Computed values

When interstitial H in the near-interface region of a pseudomorphic Al₀.₂₅Ga₀.₇₅As/GaAs(001) heterostructure (2.8 Å into the Al0.25Ga0.75As from interface 1, bonded to 1 As + 1 Ga at charge +1, bonded to 1 Al at charge -1, Fermi level at the VBM of GaAs, against H2 molecules) is calculated with HISS (remark: one site in one model; its depth differs with its charge; not checked against measurements), the formation energy (charge +1) is 0.65 eV. When AlH(acac) adsorbed on Al/Cu-terminated θ-CuAl2(101) (acac: acetylacetonate) is calculated with rev-vdW-DF2 (remark: this method missed its lab check), the formation energy (against Al(s), CH4(g), H2O(g) and H2(g)) is 2.64 eV. We ran optB88-vdW//rev-vdW-DF2 on MoBr(ads) on Mo₃Si(110) with Si termination and a precoverage of 17.7 Si/nm² (1.35 nm² cell) (remark: the same calculation in rev-vdW-DF2 missed its lab check on clean surfaces; the surface itself rearranges; an adsorbed state may be short-lived; the search may have missed a lower arrangement of the layer) and found that its formation energy (against Mo(s), HBr(g) and H2(g)) is -1.32 eV and its change in adsorption energy from the clean surface (positive if weaker) is -0.34 eV. We ran HSE06 on H_i defect in amorphous In-Ga-Mg oxide, cation ratio In:Ga:Mg = 1:1:1 (mean over 4 sites with 2 In around the site, Fermi level at the conduction band minimum, against ½H2) (remark: a learned potential made the glass; not checked against measurements) and found that its formation energy (charge -1, counting only the hydride at -1) is 0.76 eV.